formula & case & functional & remark & average electrostatic potential at the atoms of layer 2 relative to those of layer 1 (layers numbered from the bottom) [mV] & interlayer electron transfer from layer 1 up to layer 2 [×10¹² cm⁻²] & average electrostatic potential at the atoms of layer 3 relative to those of layer 2 (layers numbered from the bottom) [mV] & interlayer electron transfer from layer 2 up to layer 3 [×10¹² cm⁻²] \\
\hline
3L-WS$_2$ in the AbA/BcB/CaC configuration & stacking sequence read from the bottom up, capital letters denote anions & r2SCAN+rVV10 & not checked against measurements & -46.8 & 1.61 & -60.5 & 1.71 \\